r2SCAN+rVV10 run on cesium silver strontium bromide Cs3Ag2SrBr9 [P-3m1] finished: wavelength (dip in reflectance) = 530 nm, reflectance (dip in reflectance) = 0.0 %